Calculated properties

formula, symmetry, case, theory, work function Φ [eV]
FeCo5Ga4(1 1 0), P4/mmm, -, DFT-r2SCAN, 4.83
LaY2Ge4(1 1 0), Immm, -, DFT-r2SCAN, 3.62
ZnSnBi2(1 0 2), I-42d, -, DFT-r2SCAN, 4.27
LaPd2B2C(2 1 3), I4/mmm, -, DFT-r2SCAN, 3.35
TaW4, R-3m, (01-18) surface, DFT-r2SCAN, 4.55
Y12Ag5In(1 0 1), Immm, -, DFT-r2SCAN, 3.51
CaPd2In(10-12), P63/mmc, -, DFT-r2SCAN, 3.60
Ni5Pd7(3 1 0), C2/m, -, DFT-r2SCAN, 4.84
NiRh14(1 1 0), P42/mnm, -, DFT-r2SCAN, 4.88
CaCuZn3(1 1 0), Cmcm, -, r²SCAN+rVV10, 3.82
BiSc6Te5(1 0 -1), C2/m, -, r²SCAN+rVV10, 3.22
CePt2In6Sn(1 1 6), I4/mmm, -, RPBE, 3.88
ZrZn3(0001), P63/mmc, -, DFT-r2SCAN, 3.82
La5Al2(1 1 2), Ibam, -, DFT-r2SCAN, 3.05
CaPdAs(2 1 0), Pnma, -, DFT-r2SCAN, 3.88
IrO2(1 0 0), Pa-3, -, DFT-r2SCAN, 5.51
ZrAu3, Pmmn, (021) surface, DFT-r2SCAN, 4.51
ScNi(1 1 1), Pm-3m, without spin polarization, DFT-r2SCAN, 3.31
FeB-type YCu(2 1 0), -, -, DFT-r2SCAN, 3.40
NaLi6Au5(1 0 0), Immm, -, DFT-r2SCAN, 3.20
Sr2Rh3Sn, R-3m, (10-11) surface, DFT-r2SCAN, 2.42
Cs2Au3Bi5(3 2 1), Ibam, -, r²SCAN+rVV10, 3.55
CaY5Ag6(0 2 1), Cmmm, -, DFT-r2SCAN, 2.95
DyMn2Si2, I4/mmm, (001) surface, DFT-r2SCAN, 2.91
TiSb2(3 1 2), I4/mcm, -, r²SCAN+rVV10, 4.58
Ba2PdGe3(1 1 0), Fmmm, -, DFT-r2SCAN, 3.03
ZrFeIr(0 3 1), Imma, -, DFT-r2SCAN, 3.98
NdNi2Sn2(1 1 2), P4/nmm, without spin polarization, DFT-r2SCAN, 4.02
V6SiC4, Cmcm, (130) surface, DFT-r2SCAN, 4.38
W11Al4(-1 1 3), P-1, -, DFT-r2SCAN, 4.86
Zr2Pt(3 1 2), I4/mcm, -, DFT-r2SCAN, 3.84
YZrRu2(0 0 1), P4/mmm, -, DFT-PBEsol, 2.57